DFT results

formula, symmetry, case, method, remark, result
orthorhombic Co2Pt(100) slab, "Pnma, orthorhombic", d_slab = 7.7 Å, HSE03, "doubtful: the cells may be in different spin or electronic states, so their differences needn't come from the stated change", DOS within ~0.2 eV of E_F 0.376 states/eV per atom; spin polarization P close to the Fermi level -32.40 %; maximum local spin moment 2.316 μ_B
monoclinic YWO4(010) slab, "C2/c, monoclinic", d_slab = 5.5 Å, DFT (LDA), doubtful: the cell's symmetry or starting geometry may have kept it from a lower structure, DOS within ~0.2 eV of E_F 0.784 states/eV per atom